DFT results

crystal, symmetry, functional, remark, result
Cs3Rb3ZnF8, "R-3m, rhombohedral", HSE06, -, theoretical direct gap Eg^dir 5.99 eV; theoretical Eg (with SOC) 5.88 eV
YCBr, C2/m, r²SCAN+rVV10, -, Vzz(Y) -6.30 ×10²¹ V/m²; electric field gradient asymmetry η at the yttrium nucleus 0.11; Vzz(C) -4.68 ×10²¹ V/m²; electric field gradient asymmetry η at the carbon nucleus 0.09; Vzz(Br) 3.52 ×10²¹ V/m²; electric field gradient asymmetry η at the bromine nucleus 0.14
CsMgAs, "P4/nmm, tetragonal", r²SCAN+rVV10 shifted to the HSE06 gap, -, theoretical optical absorption onset relative to Eg 0.27 eV; direct absorption edge (α = 10 μm⁻¹) 2.92 eV; α at 589 nm (direct transitions only) 1.2 per μm; η_max of an ideal 0.5 μm thick solar cell (direct transitions only) 16.9 %
Gd3Al2, "P4_2/mnm, tetragonal", r2SCAN, -, elastic constant C11 98.7 GPa; elastic constant C12 40.2 GPa; elastic constant C13 36.2 GPa; elastic constant C33 110 GPa; elastic constant C44 43.6 GPa; elastic constant C66 42.7 GPa
LaIrAl5, "P4/mmm, tetragonal", r2SCAN, -, spectral width of the hyperbolic regime 0.00 eV; ⟨ε2^inter⟩ (800–2500 nm) 26
KNa2MgH5, "Immm, orthorhombic", r2SCAN, -, average volume per atom 13.9 Å³ per atom
GdNi4RhH7, F-43m, r2SCAN, -, formation energy per atom -0.30 eV atom⁻¹
Nb4NiB, "P4/mcc, tetragonal", r2SCAN, "metallic, and in good metals electrons carry most of the heat", B/G ratio 1.97; compressional wave velocity 6.54 km/s; transverse acoustic velocity 3.60 km/s; vm 4.01 km/s; T_Debye 489 K; minimum lattice thermal conductivity 1.3 W/m·K